Q: What does r2SCAN give for PtZnSr2O6 (R-3, #148)?
A: The spin stiffness D is 243 meV Å² and the magnetic exchange stiffness (Aex) is 1.6 pJ/m.

Task: estimate the r2SCAN result for AlCrO4 (Cmmm).
Answer: spin stiffness D 239 meV Å² and magnetic exchange stiffness (Aex) 1.8 pJ/m

Task: estimate the r2SCAN result for PdAgK2F6 (Fm-3m, #225).
Answer: spin stiffness D 1750 meV Å² and magnetic exchange stiffness (Aex) 4.4 pJ/m

Task: estimate the r2SCAN result for HfFeGe (P4/nmm).
Answer: spin stiffness D 358 meV Å² and magnetic exchange stiffness (Aex) 7.7 pJ/m

Q: What does r2SCAN give for ZrRh2Ba3O9 (P6_3/mmc, #194)?
A: The spin stiffness D is 279 meV Å² and the magnetic exchange stiffness (Aex) is 1.1 pJ/m.

Task: estimate the r2SCAN result for NiRh2Pd (P4/mmm).
Answer: spin stiffness D 692 meV Å² and magnetic exchange stiffness (Aex) 18 pJ/m

Task: estimate the r2SCAN result for KCr5Se8 (C2/m).
Answer: spin stiffness D 60 meV Å² and magnetic exchange stiffness (Aex) 1.2 pJ/m

Task: estimate the r2SCAN result for ordered Ba0.5Sr0.5NiP (P-3m1, #164).
Answer: spin stiffness D 278 meV Å² and magnetic exchange stiffness (Aex) 0.21 pJ/m

Q: What does r2SCAN give for Hf2Co3Ir (R-3m)?
A: The spin stiffness D is 652 meV Å² and the magnetic exchange stiffness (Aex) is 12 pJ/m.

Q: What does r2SCAN give for FeCrV2 (P4/mmm, #123)?
A: The spin stiffness D is 9320 meV Å² and the magnetic exchange stiffness (Aex) is 38 pJ/m.

Task: estimate the r2SCAN result for IrCs4O6 (R-3c, #167).
Answer: spin stiffness D 262 meV Å² and magnetic exchange stiffness (Aex) 0.43 pJ/m

Q: What does r2SCAN give for Au2PtPd9 (P4/mmm, #123)?
A: The spin stiffness D is 463 meV Å² and the magnetic exchange stiffness (Aex) is 3.0 pJ/m.

Task: estimate the r2SCAN result for CoFeMg2Ge2 (Ibam, #72).
Answer: spin stiffness D 2690 meV Å² and magnetic exchange stiffness (Aex) 11 pJ/m

Task: estimate the r2SCAN result for Pt5Pd3 (P4/mmm, #123).
Answer: spin stiffness D 566 meV Å² and magnetic exchange stiffness (Aex) 4.7 pJ/m

Q: What does r2SCAN give for CoV3Ta2 (R-3m, #166)?
A: The spin stiffness D is 491 meV Å² and the magnetic exchange stiffness (Aex) is 3.5 pJ/m.

Task: estimate the r2SCAN result for NbMgBa2O6 (Fm-3m, #225).
Answer: spin stiffness D 672 meV Å² and magnetic exchange stiffness (Aex) 2.0 pJ/m